Simulation summary

Task: estimate the r2SCAN+rVV10 result for a neutral O monovacancy (VO) (next to 2 Ga and 1 W) in Ga2MnWO8 (Cmmm) (24-atom supercell, referenced to the pure elements) (remark: doubtful: it includes the strain energy of another functional's geometry).
Answer: defect formation energy 4.21 eV

Q: What does r2SCAN+rVV10 give for a neutral Te monovacancy (VTe) (5-fold site) in YTe2 (P4/nmm) (24-site supercell, μ_Y at the Y-rich limit)?
A: The defect formation energy is 1.63 eV.